According to RPBE, orthorhombic MoPt2 in Immm, #71 (face: (0 0 1)) (remark: on (001)) has a potential of zero charge (RPBE) of 0.58 V and an electrochemical double layer capacitance per unit area at the RPBE level of 15.2 μF/cm².
At the RPBE level, trigonal Fe2Co3Ge in P-3m1, #164 (face: (1 0 4)) (remark: on (10−14)) shows a potential of zero charge (RPBE) of -0.19 V and an electrochemical double layer capacitance per unit area at the RPBE level of 18.1 μF/cm².
According to RPBE, FeCo3Al2 in P-3m1 (remark: on (10−12)) has a potential of zero charge (RPBE) of -0.14 V and an electrochemical double layer capacitance per unit area at the RPBE level of 18.7 μF/cm².